Computed values

With HSE06+BSE, we obtain for trigonal Ba3Ti2SnO9 (No. 164) a binding energy of the lowest direct exciton of 0.598 eV, an energy of the lowest bright exciton of 3.628 eV and a refractive index at 589 nm with excitons of 2.456. Calculations on monoclinic SrNb2S6 (No. 12) with GGA-PBEsol yield a volume of 25.0 Å³/atom. With B3LYP+SOC, we obtain for tetragonal CsCuC2 (No. 123) a shear modulus (Hill average) of 11.28 GPa, a Young's modulus (Hill average) of 29.30 GPa, an elastic constant C11 of 22.45 GPa, an elastic constant C12 of 10.07 GPa, an elastic constant C13 of 0.37 GPa and an elastic constant C33 of 233.6 GPa. With r²SCAN, we obtain for InGa4Al3As8 (R3m) a lowest optical phonon at the zone centre (negative if imaginary) of 31.06 cm⁻¹, a mean lattice thermal conductivity at 300 K of 22.70 W/(m K), a lattice thermal conductivity across the c axis at 300 K of 27.46 W/(m K), a lattice thermal conductivity along the c axis at 300 K of 13.16 W/(m K) and a mean lattice thermal conductivity at 300 K with a single isotope of each element of 22.95 W/(m K). Calculations on A15 Cr3Ir with r²SCAN (remark: doubtful) yield a lowest optical phonon at the zone centre (negative if imaginary) of 93.92 cm⁻¹. Calculations on bismuthinite (Bi2S3) (No. 62) (under biaxial strain of -0.75% in the (100) plane) with rVV10 yield an energy relative to the unstrained cell of 0.737 meV/atom and a mean in-plane stress, positive in tension of -0.610 GPa. With r²SCAN, we obtain for trigonal B2Al4AsSb5 (No. 156) (under +4.5% shear between [0001] and [1-100]) a mean distance to the nearest neighbour of 2.433 Å, a shortest distance from As to its first shell of neighbours of 2.458 Å and a longest distance from As to its first shell of neighbours of 2.505 Å. With r²SCAN, we obtain for rhombohedral Na3TeO3F3 (No. 146) a mean electron mass of 0.69 m_e. Calculations on Cd2PAt (I-42d) with r²SCAN yield a hole mass (harmonic mean over directions) of 0.243 m_e. Calculations on HfRh2Cu (P4/mmm) with r²SCAN yield a resistivity from phonons at 300 K (in the basal plane) of 19.27 μΩ cm, a resistivity from phonons at 300 K (along c) of 28.34 μΩ cm, an electron-phonon coupling constant λ of 0.331 and an electrons' mean free path at 300 K of 6.977 nm. With TM, we obtain for orthorhombic Ta2NbVN4 (No. 25) a volume of 10.3 Å³/atom. Calculations on GaAl5Sb6 (C222) with r²SCAN (remark: without LO-TO splitting) yield a top optical phonon of 340 cm-1.